Na2NbO6Ta (space group Pmm2, #25), under 9 GPa / DFT (PBEsol) (remark: doubtful) / mean electron effective mass 0.39 m_e